## CdAgNaSe2 [P3m1]
r2SCAN+rVV10 shifted to the HSE06 gap results
refractive index at 589 nm (E ⊥ c): 2.66
index of refraction along c at a wavelength of 589 nm: 2.71

## PuNiSrO6 [C2/c]
r2SCAN+U shifted to the HSE06 gap results
refractive index at 11° from [001] at a wavelength of 589 nm: 2.21
n(589 nm) at 13° from the a axis: 2.54
refractive index nb at 589 nm: 2.59

## FeScIrO6 [P-31c]
r2SCAN+U shifted to the HSE06 gap results
refractive index at 589 nm (E ⊥ c): 4.09
index of refraction along c at a wavelength of 589 nm: 4.56

## Cs3CaHg2F9 [P-3m1]
r2SCAN shifted to the HSE06 gap results
refractive index at 589 nm (E ⊥ c): 1.63
index of refraction along c at a wavelength of 589 nm: 1.62